Calculated properties

Tm₃Pt₃Ga₈ in Immm, #71, (112) surface plane
functional: DFT-r2SCAN
vacuum work function: 4.02 eV

Zr3TiC4 in C2/m
functional: DFT-r2SCAN
B_0: 233 GPa

Zr₃CTe in Cmcm, #63
functional: DFT-r2SCAN
weighted surface energy of the Wulff shape: 1.31 J/m2
area fraction of the dominant facet family in the Wulff shape: 32 %
ECS flatness: 1.5
elongation of the Wulff shape: 1.27
equilibrium morphology sphericity: 0.89
formation energy ΔE_f for a 5 nm crystallite: -0.691 eV/atom

TaNb₂₉O₃₁ in P4, #75, (100) surface plane
functional: DFT-r2SCAN
surface energy σ: 1.67 J/m2